HSE06 on r2SCAN geometries predicts that an O atom (bonded to 1 In, 1 Ga and 1 Zn; 3.07 Å from the defect) at an O vacancy holding one H (charge +1; as H on metal; the missing O was bonded to 2 In and 1 Zn; nearest metals In at 2.0 Å, In at 2.2 Å, Zn at 2.6 Å, Ga at 3.4 Å and Ga at 3.6 Å) in InGaZnO4 (amorphous) (remark: such values missed their lab check; a learned potential made the glass; includes a lasting rearrangement of the glass) has a NQCC C_Q for ¹⁷O of 5.24 MHz.